First-principles data

Compound	Symmetry	Case	Theory	Result
4Hb-TaSe2	P63/mmc	-	PBE+D3(BJ)	formation energy -0.81 eV per atom
WCu2P2Cl2	Fmm2	-	PBE+D3(BJ)	volume 21.3 Å³ per atom
MoW2S6	-	free-standing 2D crystal	DFT-PBE	electron affinity 4.08 eV
alpha-SnS	Pnma	sheet, 3 layers	rev-vdW-DF2	mean distance to the nearest neighbour 2.626 Å; height between the outermost atoms 14.23 Å; mean spacing of the layers 5.661 Å
MnSb2F12	P-1	free-standing 2D crystal, number of layers: 2	r2SCAN+rVV10	mean distance to the nearest neighbour 1.909 Å; height between the outermost atoms 15.55 Å; mean spacing of the layers 8.160 Å
SiO2	P6322	Al_Si, 1/12 substitution	r2SCAN+rVV10	net spin moment of the cell 1 μB; largest spin moment on one atom 0.139 μB
Cu2O(111) slab	Pn-3m	12.2 Å thin film	DFT-PBEsol	surface energy 0.91 J/m²
ZrSn2SSe5	P3m1	In substituting for Sn (site 2 of 2), 1 in 8	PBE+D3(BJ)	lattice constant a 3.773 Å; lattice constant c 18.15 Å; mean distance from the doped site to its 6 nearest neighbours 2.744 Å; change in volume per atom -0.232 %